At the WC level, the (10-10) surface of YAgSn [P63mc] (4.0 Å film) shows a computed band gap of 0.0 eV.
At the HSE level, a (110) film of Hf2NbGa (about 7 Å thick, with In for the outermost Ga) shows a DOS within ~0.2 eV of E_F of 0.740 states/eV per atom.
At the r²SCAN level, the (110) MgAu7Al2 surface [I4/mmm, tetragonal] (film 8.5 angstroms in thickness) shows a γ_surf of 1.0 J m⁻².
According to r²SCAN, Ga substituting for Ta in TaSi2 [P3112] (1 in 9) has a substitution energy E_sub of 4.3 eV.
At the DD-RSH-CAM level, KHg2AlS4 [I222] shows a computed largest eigenvalue gap in the neighborhood of the Fermi level of 3.240 eV and a computed energy separation between the highest filled and lowest empty states of 3.240 eV.
According to GAM, a free-standing 2D crystal of 4H(a)-tantalum diselenide (4L) has a DOS within ~0.2 eV of E_F of 0.780 states/eV per atom.
According to GGA-PBEsol, a neutral Cu vacancy in HfTiNi2Cu2Ga2 [P-4m2] (32-atom cell, from the pure elements) has a ΔE_f of 0.2 eV.
According to HISS+SOC, titanium trialuminide (TiAl3) [C2/m, monoclinic] has a DOS within ~0.4 eV of E_F of 0.340 states/eV per atom.
According to LDA+U, a free-standing 2D crystal of LiCrBr4 [P2/m, monoclinic] (1 monolayer) has a net magnetization of 0.5 Bohr magnetons per atom.
At the HSE level, Ti3V2CN4 [I4mm, tetragonal] shows a DOS within ~0.4 eV of E_F of 0.365 states/eV per atom.
At the OFR2 level, Ti3Nb2Ge3 [P6_3/mcm, hexagonal] shows a DOS within ~0.4 eV of E_F of 0.711 states/eV per atom.
According to PET-OMat-S (machine-learned potential), TiWSi4 [C2/m, monoclinic] has a cell volume per atom of 14 Å³ per atom.
According to GGA-PBEsol, the neutral point defect Sb_Cu in Ti5CuSb2 [C2/c, monoclinic] (32-site supercell) has a DOS within ~0.4 eV of E_F of 1.053 states/eV per atom.
At the HISS level, the (010) surface of InGa2Al2P5 [Cm] (3.9 Å film) (remark: doubtful: it includes the strain energy of another functional's geometry) shows a γ_surf of 0.7 J m⁻².
According to BEEF-vdW, Zn4CdS4Se [I-4, tetragonal] has a hole conductivity effective mass (directional harmonic mean) of 0.345 m_e.
At the r2SCAN+rVV10 level, the point defect Mn_Ag in Ag3NO3Se [R3c, rhombohedral] (1 of 12 replaced) shows a substitution energy E_sub of -1.5 eV.